optB88-vdW//rev-vdW-DF2 gives the reaction CH2OH* → CH2* + OH* on Ru(10-15) (remark: not checked against measurements) a reaction energy (each species adsorbed separately) of -0.94 eV.